First-principles data

Zn2PN3 (space group Cmc21), -1% biaxial strain in the (010) plane by SevenNet-0+D3(BJ) (machine-learned potential) → volume 10.4 Å³/atom